DFT results

r2SCAN on r2SCAN+rVV10 geometries predicts that intact adsorbed B2H6 on clean monoclinic HfO2(001) slab (surface coverage 0.95 nm⁻²) (remark: the surface is metastable, as it has a lower form; at best metastable, as a reacted form is lower; a bond of the surface opens) has a shift of the vacuum level by the adsorbate (relative to the adsorbate-free surface) of -0.35 eV.